Computed values

trigonal CaBeAsH (P3m1, No. 156) by HSEsol => calculated Eg 1.81 eV
orthorhombic C2Cl4N3P (Cmcm, No. 63), -1.5% isotropic strain within the (010) plane by r2SCAN+D4 => calculated Eg 3.98 eV
RuCo4Ni3 (Pmmm) by PBEsol => electronic DOS in a window of about ±0.2 eV centered on the Fermi energy 1.501 states/eV per atom, spin polarization ratio near the Fermi energy -23.10 %, largest atomic spin magnetic moment 1.616 μB
monoclinic MgHgZn2TeSe3 (Cm, No. 8), -1.5% isotropic strain within the (001) plane by HSE06 => calculated minimum vertical band gap 1.729 eV, directionally averaged hole effective mass (harmonic mean) 0.301 m₀, E_strained − E_unstrained 2.432 meV per atom, mean in-plane normal stress in the tension-positive convention -0.910 GPa
hexagonal YNi2Cd (P63/mmc, No. 194) by r2SCAN => heat of formation -0.26 eV per atom
CrSi2-type WAl2 by MACE-MPA-0 (machine-learned potential) => heat of formation -0.07 eV per atom
tetragonal Fe4CoNi15 (P4/mmm, No. 123), pressure: 6 GPa by EAM (force field) => cell volume per atom 10.7 Å3/atom
C20H14MnO10 (P-1) by rVV10 => net magnetic moment μ 0.11 μB/atom
triclinic CrPtF6 (P-1, No. 2) by HSE06 => heat of formation -2.12 eV per atom
monoclinic InAl2GaAs2Sb2 (Cm, No. 8) by SCAN+rVV10 => cell volume per atom 26.9 Å3/atom
trigonal Cu7Ag2 (P-31m, No. 162) by r2SCAN (remark: doubtful) => electronic DOS in a window of about ±0.2 eV centered on the Fermi energy 0.251 states/eV per atom
tetragonal NiPdCu4Zn6 (I4/mmm, No. 139) by HSE06 => calculated Eg 0.00 eV